Calculated properties

Task: estimate the r2SCAN result for CsKCa6Ge2As2 [P2/m].
Answer: mass density 2.88 g/cm³, E_hull (compound itself excluded from the hull) 47 meV atom⁻¹ and cohesive energy per atom 3.14 eV/atom

Q: What does r2SCAN give for WOs3B6 [P-6m2]?
A: The mass density is 14.08 g/cm³, the E_hull (compound itself excluded from the hull) is 38 meV atom⁻¹, the cohesive energy per atom is 7.23 eV/atom and the N(EF) is 0.27 per eV per atom.